r²SCAN run on Ti3Cu4Al2 (space group P-3m1), (10-10) surface finished: surface energy = 1.9 J/m²
r²SCAN run on Zr3O2 (space group R-3c) finished: volume = 14 Å³ per atom
r²SCAN run on Ni4Au2Si7 (space group C2/m), (100) surface, no spin finished: surface energy = 1.5 J/m²
r2SCAN+rVV10 run on Ba2(O2)F2 (space group C2/m) finished: formation energy = -3.2 eV per atom
RPBE run on BaCu3Ga2 (space group Cmcm), (110) slab finished: adsorption energy of N by RPBE = 0.45 eV
r2SCAN+U run on Li4Mn3Ti5O16 (space group Pm) (remark: the magnetic order is undecided) finished: magnetic moment = 0.2 μB per atom
r2SCAN+rVV10 run on Hg3TeS2 (space group Imm2), (110) slab (remark: perhaps lowered by a distortion) finished: surface energy = 0.3 J/m²
r²SCAN run on CaGd2BeO5 (space group Pna21), (210) slab finished: surface energy = 1.4 J/m²
r²SCAN run on SrMg3O4 (space group Pm-3m), (110) surface finished: surface energy = 0.2 J/m²
HSE06 run on Sr7Cu8PdO16 (space group C2/m) finished: formation energy = -1.6 eV per atom
r²SCAN run on Hf4CoAg (space group P4/mmm) (remark: the magnetic order is undecided) finished: magnetic moment = 0.0 μB per atom
r²SCAN run on BaGeO3 (space group P212121) finished: electrons' distance to the next band at their edge = 1.23 eV, holes' least distance to the next band, among the states near their edge = 0.00 eV, hole mass in the lightest direction = 4.80 mₑ, hole mass in the heaviest direction = 10.2 mₑ, distance from the holes' edge to the other spin's = 0.00 eV, holes' distance to the next band at their edge = 0.00 eV